Calculated properties

With r2SCAN, we obtain for orthorhombic Zn5Ni6Y3 in Immm a mean Bader charge on yttrium atoms of 1.66 e, a mean Bader charge on nickel atoms of -0.59 e and a mean Bader charge on zinc atoms of -0.28 e.
Calculations on tetragonal Sn2Ir2Ba in I4/mmm with r2SCAN yield an unscreened Drude plasma frequency ħω_p of 4.50 eV, a minimum Drude plasma frequency over polarization directions of 4.40 eV, a lowest plasmon energy of 12.42 eV, a solar-weighted absorptance of an optically thick sample of 44 %, a luminous transmittance of a 10 nm thick film of 28 % and a width of the photon-energy range with hyperbolic dispersion of 0.00 eV.